First-principles data

When ordered Mg₀.₅Zn₀.₅In₂O₄ (F4̄3m) (-2.25% [111] uniaxial strain) is calculated with DFT-r2SCAN, the mean atomic volume is 12.6 Å3/atom.
When Sn2S2SeTe (Pm) is calculated with r2SCAN+rVV10, the mean atomic volume is 26.3 Å3/atom.
When ZnAt₂ (I4̄2d) is calculated with DFT-PBEsol, the mean atomic volume is 38.9 Å3/atom.
We ran DFT-PBEsol on InSiO3 (P-31m) and found that its mean atomic volume is 13.5 Å3/atom.
We ran DFT-PBEsol on HgSn₄S₅ (R3̄m) and found that its mean atomic volume is 23.0 Å3/atom.
We ran PET-OMAD-S (machine-learned potential) on Ag₂GaBSeS₃ (P1) and found that its mean atomic volume is 18.9 Å3/atom.
We ran DFT-PBEsol on CdInSbSe (R3m) and found that its mean atomic volume is 31.5 Å3/atom.
We ran PET-MAD-S 1.6 (machine-learned potential) on AlB3Sb4 (R3m) and found that its mean atomic volume is 20.5 Å3/atom.
We ran PET-OMat-S (machine-learned potential) on Al₃P₂As (Imm2) (at p = 2 GPa) and found that its mean atomic volume is 21.2 Å3/atom.
When full-Heusler Co₂FeAl is calculated with HISS, the mean atomic volume is 12.1 Å3/atom.
When MgAgP (P4/nmm) is calculated with DFT-PBEsol, the mean atomic volume is 17.3 Å3/atom.
When Li₂BaSe₂ (P3̄m1) is calculated with DFT-r2SCAN, the mean atomic volume is 25.6 Å3/atom.